gaseous InMe3(C2H4)⁺, doublet, cation of: (ethylene)trimethylindium | ωB97X-D3(BJ) | highest Hirshfeld spin population on one methyl ligand: 0.79 | Hirshfeld spin population on the ethylene ligand: 0.01
gaseous BMe3(AsH3)⁺, doublet, cation of: (arsine)trimethylboron | ωB97X-D3(BJ) | highest Hirshfeld spin population on one methyl ligand: 0.66 | Hirshfeld spin population on the arsine ligand: 0.04
gaseous GaMe2F⁺, doublet, cation of: fluorodimethylgallium | ωB97X-D3(BJ) | highest Hirshfeld spin population on one methyl ligand: 0.69 | Hirshfeld spin population on the F atom: 0.04
gaseous GaMe3(PMe3)⁺, doublet, cation of: trimethyl(trimethylphosphine)gallium | ωB97X-D3(BJ) | highest Hirshfeld spin population on one methyl ligand: 0.78 | Hirshfeld spin population on the trimethylphosphine ligand: 0.02
gaseous GaMe2(hfac)⁺, doublet, cation of: (hexafluoroacetylacetonato)dimethylgallium | ωB97X-D3(BJ) | highest Hirshfeld spin population on one methyl ligand: 0.69 | Hirshfeld spin population on the hexafluoroacetylacetonato ligand: 0.06
gaseous AlMe2Cl⁺, doublet, cation of: chlorodimethylaluminium (DMAC) | ωB97X-D3(BJ) | highest Hirshfeld spin population on one methyl ligand: 0.69 | Hirshfeld spin population on the Cl atom: 0.03